| formula | symmetry | system | functional | remark | result |
|---|---|---|---|---|---|
| [Hf(H₃SiO₄)(OH)₅]2- (solvent: water) | - | octahedral, singlet, ligand bound by 1 O, protonated at O ×3; ligand, in any protonation state: silicate | ωB97M-V/SMD//B3LYP-D4 with no outer waters | - | highest occupied orbital eigenvalue εH -9.882 eV; lowest unoccupied MO energy (orbital may be spatially diffuse) 0.755 eV; solvation free energy (continuum model) -838.8 kJ mol⁻¹; dipole moment μ about the centre of mass 6.65 D |
| SiO₂ (amorphous, OH surface density 4.1/nm²) | - | etch step (*O)SiF3 + HBr(g) → *OH + SiBrF3(g) (HBr breaking the last Si-O back bond; once the site has reacted with 2 HF), reaction site: Si, initial bonds to F: 1.56, 1.57 and 1.57 Å, to O: 1.60 Å, bond broken: 1.60 Å, cell area: 1.45 nm² | HSE06-D3(BJ)//r2SCAN+rVV10 | not checked against measurements; a better way to the gas may need less; one patch of a glass that a learned potential made; one site of one small amorphous model; the surface is metastable, as it has a lower form | desorption energy of the gas-phase product 0.42 eV |
| gas-phase ion-pair formation e⁻ + MoCp(allyl)(CO)2 → MoCp(CO)2⁺ + allyl⁻ + e⁻ | - | - | PBE0-D3(BJ)//ωB97X-D3(BJ) | not checked against measurements; a ground state's spin is unsure | minimum energy thermochemically required for the reaction at 0 K 9.87 eV |
| gaseous ZnHF | - | name: fluorohydridozinc | ωB97M-V//ωB97X-D3(BJ) | - | energy of the relaxed cation relative to the cation at the neutral geometry -0.39 eV |
| gas-phase protolysis Si(CH3)3(N(CH3)2) + CH3OH → Si(CH3)3(OCH3) + HN(CH3)2 | - | - | PBE0-D3(BJ)//ωB97X-D3(BJ) | - | heat of reaction ΔH at 298 K -47.1 kJ mol⁻¹ |
| rutile TiO2 with 2 Zn for Ti and 4 Ta for Ti in 12 formula units | - | lowest arrangement found, stress-free, space group Cmm2 | DFT-LDA | not checked against measurements | computed band-gap energy 2.26 eV |
| beta-Ga2O3 | C2/m | Li on Ga's site, tetrahedral Ga site, charge -2, no free-carrier scattering, 1e20 defects/cm³ | PBEsol (partly with r2SCAN force constants) + T-matrix and Boltzmann transport | the same calculation in r2SCAN missed its lab check on dopants that give free carriers; the defect's scattering is probably a little low; the change in the bonds probably reaches beyond the atoms calculated | average rate of phonon scattering by defects at 1.5 THz 1.7 ns⁻¹; average rate of phonon scattering by defects at 2 THz 5.4 ns⁻¹; average rate of phonon scattering by defects at 3 THz 21 ns⁻¹; average rate of phonon scattering by defects at 4 THz 62 ns⁻¹; average rate of phonon scattering by defects at 6 THz 99 ns⁻¹ |
| a free-standing (001) film of 3 cation layers cut from polar orthorhombic (Pca21) ZrO2 | - | polar axis c, 1×2 cell, with 1 × (O²⁻ added on the positive face and O²⁻ taken off on the negative face) per 53 Å² cell | r2SCAN+rVV10 | not checked against measurements; it may have no barrier to the lower form; only metastable | surface formation energy (mean of both faces) 2.13 J m⁻²; excess energy over the monoclinic bulk crystal (space group P21/c) 1217.0 meV per cation; energy relative to the most stable structure found for this film 203 meV per cation; vacuum level difference between the polar faces (positive minus negative) 0.68 eV |
| Cu | Fm-3m | step along [1-12] on the (110) surface, unreconstructed, one layer high, from the vicinal (7 5 -1) surface with terraces 6.2 Å wide | r2SCAN+rVV10 on rescaled PBEsol geometries | rough, as it depends on the slab's thickness; such dipoles came out smaller than the few measured ones | dipole moment per step-edge period μ_step (positive for a work function decrease) 0.024 D |
| bare W(110) surface | - | reaction MoOF4 → MoF4* + O*, surface cell area 1.13 nm² | rev-vdW-DF2//r2SCAN+rVV10 | r2SCAN+rVV10 missed its lab check on barriers; a higher saddle may lie on the way | energy of the transition state with respect to the separated reactants -3.59 eV; max ΔE‡ from a minimum on the path 0.13 eV |
| titanium nitride TiN | No. 225 | open step along [11-2] on the N-terminated (111) surface, unreconstructed one-layer steps separated by 7.4 Å terraces on vicinal (375), minimum-energy edge termination in PBEsol with chemical potentials halfway between their limits, edge atom with fewest neighbors is N with 3, 1 fewer N per repeat length than bulk and terraces account for | RPBE on rescaled PBEsol geometries | the same calculation in r2SCAN+rVV10 missed its lab check; the unreconstructed terrace may be unstable against steps | formation energy per step period at the center of the chemical potential range bounded by the pure elements -1458 meV; step line energy at the midpoint of the chemical potential range bounded by the pure elements -278.0 meV/Å; formation energy per step period at the chemical potential of elemental titanium -2992 meV; formation energy per step period at the chemical potential of elemental nitrogen 77 meV |
| bare Ru(0001) surface | - | reaction Ru(dmbd)(CO)3 → Ru(dmbd)(CO)3* (between the inhibitors; Ru(dmbd)(CO)3 = tricarbonyl(2,3-dimethylbutadiene)ruthenium) at a full inhibitor layer of butanal (bound by butanal → C4H7O* + ½ H2; 3.8 per nm²), less one molecule per cell,, at a gas pressure of 10 Pa, in a 1.57 nm² simulation cell | transition-state theory on rev-vdW-DF2//r2SCAN+rVV10 | not checked against measurements; from a constrained structure, not a true saddle; the inhibitors move aside, over an unknown barrier; the top may be a constrained point on the way into the layer; with estimated vibrations | log10 of the surface reaction rate constant relative to the adsorbed state, k in s⁻¹, T = 250 °C 0.6 |
| a-Al₂O₃ functionalized with OH at 7.2 groups/nm² | - | C atom (in a molecule with no bond to the surface; bonded to 2 C and S) of intact adsorbed PhSH, coverage = 0.90/nm2 | PBEsol ΔSCF on r2SCAN+rVV10 geometries | not checked against measurements; one small patch, and a learned potential made the glass; the surface is metastable, as it has a lower form | core-level C 1s binding-energy shift (relative to C bonded to 2 C and S in gaseous PhSH) -0.22 eV |
| amorphous GaZnO_x (Ga/Zn = 2/1) | - | O atom (bonded to 2 Ga and 1 Zn; 2.83 Å from the defect) at an O vacancy holding one H (charge -1; as H on metal; the missing O was bonded to 2 Ga and 1 Zn; nearest metals Ga at 1.4 Å, Zn at 1.5 Å, Ga at 2.1 Å, Zn at 3.1 Å and Ga at 3.3 Å) | HSE06 on r2SCAN geometries | such values missed their lab check; a learned potential made the glass; metals trap two of the electrons, and in HSE06 such forms are almost never as stable as charge +1 | C_Q (e²qQ/h) of ¹⁷O 5.07 MHz |
| Os₂Al₃ intermetallic | No. 139 | disorder due to antisite defects, long-range order parameter 0.75, where 1 is ordered and 0 random, begun with parallel moments, atoms at rest, averaged over directions | PBEsol + Kubo-Greenwood | not checked against measurements; the true value may be far higher, owing to localization; spin-orbit coupling, which is left out, would probably raise it | residual resistivity ρ_↑ of the spin channel parallel to the initial magnetic moments 690 micro-ohm cm; residual resistivity ρ_↓ of the spin channel antiparallel to the initial magnetic moments 710 micro-ohm cm |
| reaction BH₃* + F* → BH₂* + HF* on the Mo(110) surface | - | - | rev-vdW-DF2 | not checked against measurements | ΔrE for separately adsorbed species 1.48 eV |
| rock-salt GaN co-doped with 4.17 at.% Ca and 4.17 at.% Si (cation basis) | - | stress-free, Ga₄₄Ca₂Si₂N₄₈ SQS supercell, one configuration | DFT-LDA | the same calculation in r2SCAN+rVV10 missed its lab check | E − Ewz 793.1 meV per formula unit |
| the aqueous cleavage of the Si-N bond of Si(NH2)3-NHSiH3 (a cluster model of silicon nitride) by HF with H3PO4 | - | 3 further explicit waters, etchant at 1 mol/L, its parts already together, associative path | ωB97M-V/C-PCM//B3LYP-D4 | this method missed its lab check; the vibrations don't confirm a saddle | relative Gibbs energy of TS1 (Si-F formation, 25 °C, separated reactants taken as zero) 26.4 kJ mol⁻¹ |
| diamond cubic Si | Fd-3m | S on Si's site next to interstitial Ni, net spin 0 μB at charge +2 and 1 μB at charge +1 | hybrid DFT (HSE06) | such values missed their lab check | Franck–Condon energy EFC in final charge state +2, from the ground-state geometry of initial charge state +1 0.13 eV; mean number of phonons emitted (Huang–Rhys factor) on relaxing in charge state +2 from the charge +1 geometry 6.6; effective vibrational energy ħΩ of the charge +2 state along the +2/+1 configuration coordinate 19 meV; Franck–Condon energy EFC in final charge state +1, from the ground-state geometry of initial charge state +2 0.08 eV; mean number of phonons emitted (Huang–Rhys factor) on relaxing in charge state +1 from the charge +2 geometry 4.4; effective vibrational energy ħΩ of the charge +1 state along the +2/+1 configuration coordinate 18 meV |
| S adatom on clean NiAl(110) | - | adsorbate loading of 1.08 per nm² | vdW-DF2 | the same calculation in r2SCAN+rVV10 missed its lab check | E_ads (negative for stable adsorption) -4.08 eV |
| the gas-phase dissociative ionization e⁻ + Si(iBu)Cl3 → Si(iBu)Cl2 + Cl⁺ + 2 e⁻ | - | - | r2SCAN-D4//ωB97X-D3(BJ) | not checked against measurements | minimum energy thermochemically required for the reaction at 0 K 17.67 eV |
| CHf₂Pb MAX phase | - | - | RPBE | not checked against measurements | areal ballistic conductance for transport normal to the (0001) plane 0.239 ×10¹⁵ S/m²; areal ballistic conductance for transport normal to the (10-10) plane 0.655 ×10¹⁵ S/m²; areal ballistic conductance for transport normal to the (11-20) plane 0.659 ×10¹⁵ S/m²; areal ballistic conductance for transport normal to the (10-11) plane 0.647 ×10¹⁵ S/m²; average Sharvin conductance per unit area over all plane orientations 0.552 ×10¹⁵ S/m² |
| 4H-CSi | - | Au(C) center, 4H phase, 1×10²⁰ cm⁻³ defects on C h sites, charge state +3, without free-carrier scattering | HSE06 (partly with r2SCAN force constants) + T-matrix and Boltzmann transport | the same calculation in r2SCAN missed its lab check on dopants that give free carriers; from a small supercell, whose images affect the defect strongly | ⟨τph-def⁻¹⟩ at 2 THz (mass difference only) 5.2 ns⁻¹; ⟨τph-def⁻¹⟩ at 3 THz (mass difference only) 70 ns⁻¹; ⟨τph-def⁻¹⟩ at 4 THz (mass difference only) 840 ns⁻¹; ⟨τph-def⁻¹⟩ at 6 THz (mass difference only) 130 ns⁻¹; ⟨τph-def⁻¹⟩ at 8 THz (mass difference only) 63 ns⁻¹; ⟨τph-def⁻¹⟩ at 12 THz (mass difference only) 80 ns⁻¹ |
| disordered RuO₂ layer on Ru(0001), with 3.8 OH per nm² (a model of ruthenium's native oxide) | - | reaction Hf(NMe2)4 → C8H23HfN4* + H* (by C-H scission; Hf(NMe2)4 = tetrakis(dimethylamido)hafnium) at a full inhibitor layer of acetic acid (bound by AcOH + OH* → C2H3O2* + H2O; 3.8 per nm²), surface cell area 1.57 nm² | r2SCAN+rVV10 | not checked against measurements; a product has no bond to the surface, and might desorb; one patch of a glass that a learned potential made | adsorbed-product state energy with respect to the isolated reactants -0.97 eV |